Simulation summary

When SrPd5 [No. 191] (r2SCAN structure) is calculated with LAK + Boltzmann transport with a constant mean free path (remark: the same calculation in r2SCAN missed its lab check; the mean Hall coefficient's sign depends on the scattering that is assumed), the ordinary low-field Hall coefficient R_H for B ∥ a at 295 K (negative for electrons) is 0.279 ×10⁻¹⁰ m³/C, the 295 K low-field ordinary Hall coefficient (B along c, electrons negative, holes positive) is 2.39 ×10⁻¹⁰ m³/C and the low-field ordinary Hall constant at 295 K, averaged over field directions (positive if hole-like) is 0.984 ×10⁻¹⁰ m³/C.
When an O atom (bonded to 3 Hf at 2.06 to 2.22 Å; 1.7 Å from the defect's centre; 2.6 Å into the amorphous HfO2 from the interface) at an O vacancy (charge +2; 4.1 Å into the amorphous HfO2 from the interface) in a stack of amorphous Al2O3 capped with amorphous HfO2 is calculated with r2SCAN ΔSCF on HSE06 geometries (remark: atoms' shifts narrowly missed their lab check; one small model of the interface), the change in the same atom's O 1s binding energy on introducing the defect is 0.63 eV.
We ran ωB97M-V/SMD//B3LYP-D4 on the third transition state in the aqueous cleavage of the Si-O bond of Si(OH)-O at a corner of the prism Si6O9, on the edge between its two triangles, whose other corners bear H (a cluster model of SiO2) by HF2⁻ (3 further explicit waters, etchant at 1 mol/L, associative path; at this point: Si-O breaks and H transfer) and found that its WBI of the Si–O bond to the leaving group is 0.36, its net atomic charge of the silicon centre from intrinsic atomic orbitals is 1.88 e and its IAO atomic charge on the departing O atom is -0.91 e.
We ran PBEsol ΔSCF on r2SCAN+rVV10 geometries on a surface Mo atom (bonded to H and 10 Mo; level with the adsorbate-free surface's top heavy atom; one of 3 alike) beside reacted HCl (split into Cl (on Mo) and H (on Mo)) on adsorbate-free Mo(110) (coverage 0.89 per nm²) (remark: other products may be lower) and found that its Mo 3d5/2 core-electron binding energy (CEBE) from E_F on a scale anchored to one measured line is 227.72 eV and its binding energy offset of the molybdenum 3d5/2 photoemission peak from the substrate's own peak is -0.17 eV.
When the ligand transfer O* + SOCl2 → O-SOCl* + Cl*, which hands Cl to a top In atom (originally bonded to 5 O) on bare bixbyite-type In2O3(111) (1.78 nm² cell) is calculated with RPBE//r2SCAN+rVV10 (remark: not checked against measurements; the barrier may be largely the molecule's release from another site; the ligand ends on another atom), the intrinsic activation energy (relative to the adsorbed reactant) is 0.82 eV, the transition-state energy vs. reactants at infinite separation is 0.75 eV and the reverse barrier is 1.90 eV.
When CH3CHCH2(a) → CH3CHCH(a) + H(a) on the (110) face of CsCl-prototype RuSi terminated by both Ru and Si is calculated with RPBE//rev-vdW-DF2, the forward barrier E_a,fwd, referenced to the adsorbed reactant is 0.92 eV and the apparent activation energy relative to the gas-phase reactant is 0.87 eV.
We ran r2SCAN with semicore states on an O atom (bonded to 2 In and 1 Ga at 1.88 to 2.14 Å) in InGaZnO4 (amorphous, low density, 5.24 g/cm³) (defect-free, quenched sample 6) (remark: such values missed their lab check; a learned potential made the glass; the sign means little, as η is near 1) and found that its nuclear quadrupole coupling constant C_Q of ¹⁷O is 3.98 MHz.
We ran HSE06 on interstitial O in 4H-SiC [P63mc] (4H polytype, charge -1, spin 1/2, about Cs symmetry, nucleus: Si with 1 O at 1.63 Å and 3 C at 1.86 to 1.88 Å, with the most spin) (remark: this charge is never the stable one; probably depends on the cell's size; the isotropic part lacks core polarization) and found that its ²⁹Si HFC A_xx (principal value of smallest magnitude) is -93.2 MHz, its ²⁹Si principal hyperfine coupling constant (intermediate in magnitude) is -93.6 MHz and its ²⁹Si HF tensor principal value A_ii (largest in magnitude) is -150 MHz.
We ran r2SCAN+rVV10 on r2SCAN geometries on an Ru atom inserted into amorphous AlN (charge 0, mean over cells' lowest sites) (remark: not checked against measurements; a learned potential made the glass) and found that its dissolution energy relative to bulk Ru is 2.76 eV and its solution energy with a gas-phase Ru atom as reference is -3.91 eV.
We ran r2SCAN on gold on the hafnium site in baddeleyite-type hafnium oxide (charge +1) (remark: such values missed their lab check) and found that its O 1s XPS BE shift vs. pristine bulk in the initial-state approximation (single atom 2.0 Å from the defect centre, 4th highest in value of 4 environments at this distance) is 1.14 eV, its initial-state O 1s core-level binding energy shift relative to pristine bulk for an atom 2.0 Å from the defect center (3rd highest value among 4 inequivalent site types at that distance) is 1.28 eV, its initial-state O 1s core-level shift (ΔBE) from pristine bulk for one atom in the shell 2.0 Å from the defect center, ranked 2nd of the shell's 4 site classes by decreasing value is 1.43 eV, its initial-state O 1s core-level binding-energy shift relative to the perfect crystal (single atom 2.0 Å from the defect center, highest value among 4 inequivalent sites at that distance) is 1.68 eV, its initial-state O 1s ΔBE referenced to the defect-free host (1 atom, distance to defect center 2.1 Å, algebraic minimum over 2 nonequivalent sites at that distance) is 0.90 eV and its initial-state chemical shift of the oxygen 1s binding energy, referenced to the perfect lattice, for the atom with the higher value of 2 distinct kinds lying 2.1 Å from the centre of the defect is 1.04 eV.
When Ge(OSiH3)(SiH3)2-SiH3 + OH⁻(aq) (Ge–Si cleavage, cluster model of SiGe under native oxide) (3 further explicit waters, etchant at 1 mol/L, associative path) is calculated with PBE0-D3(BJ)/SMD//B3LYP-D4 (remark: this method missed its lab check; in ωB97M-V/SMD it lies below a neighboring minimum, so is no barrier from that side), the first transition-state free energy with respect to infinitely separated reactants (germanium–oxygen bond formation and hydrogen transfer, 25 °C) is 31.9 kJ mol⁻¹.
When a Cl atom (bonded to Si of the surface) of reacted MoOCl4 (split into Cl3MoO (on Ni and Si) and Cl (on Si)) on bare NiSi(010), in the setting Pnma, whose b is the shortest axis (coverage 0.89 per nm²) is calculated with PBEsol ΔSCF on r2SCAN+rVV10 geometries (remark: not checked against measurements; the thin slab distorts; the surface is metastable, as it has a lower form; other products may be lower), the Cl 2p3/2 binding energy plus the adsorbate-free surface's work function minus the 2p3/2 binding energy of Cl bonded to Mo in gaseous MoOCl4 is -2.64 eV.
When the reaction CH3N* → CH2N* + H* on Si-terminated TaSi2(10-12) is calculated with harmonic transition-state theory on r2SCAN+rVV10//rev-vdW-DF2 (remark: the same calculation in rev-vdW-DF2 missed its lab check on barriers; the surface itself rearranges), the log₁₀ of the forward rate constant k_f (s⁻¹) at 200 °C is 3.2, the log₁₀ of the forward rate constant k_f (s⁻¹) at 300 °C is 4.9, the log₁₀ of the forward rate constant k_f (s⁻¹) at 400 °C is 6.1 and the log10 of the reverse rate constant in s⁻¹ at 300 °C, per site at unit coverages is 7.1.
When HfO2 in the polar orthorhombic Pca2_1 structure with Al replacing 6.25% of the cations and O vacancies on 1.56% (compensating) and 1.56% (uncompensated) of the O sites (stress-free, one quasi-random Hf30Al2O62 cell, uniform polarization reversal through the tetragonal structure) is calculated with LDA (remark: not checked against measurements; the tetragonal structure is distorted), the polarisation switching barrier is 80.7 meV per formula unit, the energy difference between the reversed and initial states at fixed dopant positions is 56.7 meV per formula unit and the spontaneous polarization P_s (half the switched charge along c) is 54.7 μC/cm2.
When an isolated pair of neutral Be and In atoms (lowest electronic state found, classical scattering by the repulsive part of the potential, In striking Be at rest, by laboratory energy) is calculated with scalar-relativistic r2SCAN (remark: not checked against measurements), the nuclear contribution to the stopping cross section at 1374 eV is 448 eV Å², the nuclear contribution to the stopping cross section at 4122 eV is 740 eV Å², the nuclear contribution to the stopping cross section at 13740 eV is 1070 eV Å² and the nuclear contribution to the stopping cross section at 41221 eV is 1340 eV Å².
When a Zn atom (bonded to 4 O at 1.98 to 2.02 Å) in amorphous In-Ga-Zn-O (In:Ga:Zn = 4:2:3) (defect-free, quenched sample 4) is calculated with LAK on r2SCAN geometries (remark: such values missed their lab check; a learned potential made the glass), the ⁶⁷Zn NQCC (C_Q) is 15.8 MHz.